Calculated properties

Σ83 (735)[11-2] symmetric tilt grain boundary in rock-salt MgO
functional: DFT-r2SCAN
radius of the largest interstitial hole, to the nearest nucleus: 2.16 Å

cyclo-C(CH2CH3)(O)CHCHCHCH_ads at the Ir(111) surface
functional: optB88-vdW//rev-vdW-DF2
remark: the same calculation in rev-vdW-DF2 missed its lab check
E_f [CH4(g)/H2O(g)/H2(g) reference]: 5.55 eV

amorphous SiO2 surface with an OH density of 4.1 nm⁻², reaction C3H9Si* + H2O → C3H10OSi + H* at a full inhibitor layer of (dimethylamino)trimethylsilane (bound by SiMe3(NMe2) + H* → SiC3H9* + C2H7N; 2.8 per nm²), simulation cell cross-section 1.45 nm²
functional: ωB97M-V//r2SCAN+rVV10
remark: r2SCAN+rVV10 missed its lab check on layers' densities and losses; one patch of a glass that a learned potential made; the slab has a lower form
barrier height measured from the adsorbed state: 1.76 eV
ΔE‡ relative to the separated reactants: 1.22 eV
final-state energy with products adsorbed, relative to reactants at infinite separation: -0.12 eV
overall energy change of reaction from isolated reactants to isolated products: 0.45 eV
desorption energy of the gaseous by-product: 0.57 eV

a-In–Ga–Zn–O with cation ratio In:Ga:Zn = 3:1:2, O atom (neighbours Zn at 1.90 Å (which has 4 O), In at 2.05 Å (5 O), In at 2.06 Å (6 O)), undefected host, quenched structure no. 1, broadening width 1 eV, energies corrected to reproduce the experimental peak in ZnO
functional: r2SCAN with a full core hole
remark: such values missed their lab check; a learned potential made the glass
photon energy of the 5th of 5 absorption maxima at the oxygen K edge: 544.6 eV

a Si dangling bond (backed by two Si and one O) near the interface of SiO2 on Si(001) (model 3), 0.7 Å into the Si from interface 2, total charge +1, reaction: Si-H → bare Si + H in a nearby bond
functional: DFT-r2SCAN
remark: one path at one site in one model; the same calculation in HSE06 missed its lab check
energy of the transition state relative to the neutral passivated site alone and a hole at the valence edge of Si: 2.46 eV
energy of the final state relative to the neutral passivated site alone and a hole at the valence edge of Si: 1.76 eV

5-layer stack of WSe2 in AbA BcB CaC AcA CbC stacking, anion positions in capital letters, lowest atomic plane first
functional: rev-vdW-DF2 with spin-orbit coupling
remark: not checked against measurements
energy of the valence band top at K measured from the vacuum level above: -5.085 eV
share of the VBM partial charge density in layer 1 from the bottom: 0.00 %
share of the VBM partial charge density in layer 2 from the bottom: 0.00 %
share of the VBM partial charge density in layer 3 from the bottom: 0.00 %
share of the VBM partial charge density in layer 4 from the bottom: 1 %
share of the VBM partial charge density in layer 5 from the bottom: 99 %

the aqueous cleavage of the Si-N bond of Si(NH2)(OH)2-NH2 (a cluster model of silicon nitride) by water, 3 further explicit waters, in pure water, associative path
functional: r2SCAN-D4/SMD//B3LYP-D4
remark: this method missed its lab check
relative Gibbs energy of TS4 (Si-N bond breaking, 25 °C, separated reactants set to zero): -7.0 kJ/mol
free energy of the product complex with respect to the isolated reactants at 25 °C: -50.4 kJ/mol

alpha-germanium, (F_i + Sn_Ge) complex, at the measured lattice, charge -1, atom: Sn with 1 F at 2.33 Å and 4 Ge at 2.58 to 2.62 Å, part of the defect
functional: PBEsol ΔSCF on r2SCAN geometries
remark: such values missed their lab check, which had only other elements; one k-point can split like atoms by about 0.3 eV
Sn 3d binding energy minus that of tin substituting for germanium in charge state 0: -0.31 eV